DFT results

- intermetallic La2AlPt3 [R-3m]: GGA-PBE (remark: doubtful: it includes the strain energy of another functional's geometry) formation energy referenced to the Fd-3m phases of LaAl2 and LaPt2 -124.8 meV atom⁻¹